Calculated properties

Crystal  Space group  System  Functional  Result  expt.
zinc-blende aluminum nitride  -  neutral H_i, supercell of 32 atoms  DFT-PBEsol  calculated widest gap in the density of states around EF 3.050 eV; calculated E_gap (HOMO-LUMO) 0.000 eV  undoped AlN (zincblende, F-43m): band gap = 5.34 eV
zinc-blende magnesia (110)  -  slab thickness = 8.0 Å  DFT (LDA)  electron affinity (EA) 2.91 eV  MgO (Fm-3m): electron affinity = 1 eV
NNaSn  P6_3mc  Sb_Sn, with 25% antimony  DFT-HSE06  calculated widest gap in the density of states around EF 0.853 eV; calculated E_gap (HOMO-LUMO) 0.000 eV  -
ordered Ga0.8Al0.2As (010)  Cm  slab thickness = 6.0 Å  DFT-PBEsol  electron affinity (EA) 4.89 eV  -